compound	case	theory	remark	relative contribution of the named vibration to the band [%]
hydroxylated monoclinic HfO2(001), with 7.6 bridging OH per nm²	band of the Hf-Cl stretch of Cl bonded to two Hf (mixed with the skeletal bend at Hf bonded to Cl and six O; one mode per cell) at the reacting site after the step O-H* + HfCl4 → O-HfCl3* + HCl, 1.1 nm² cell	r2SCAN+rVV10	the product may have lower forms; less sure, as it couples to atoms that were held	62
Si(100)-(2×1), with one H on each dimer atom	band of the twist of CH2 bonded to C and Si (mixed with the rock of CH3 bonded to C; the lower in wavenumber of 2 such; one mode per cell) at the reacting site after the step Si-H* + Si(nPr)(OMe)3 → Si-Si(nPr)(OMe)2* + MeOH, 1.2 nm² cell	r2SCAN+rVV10	the product may have lower forms	48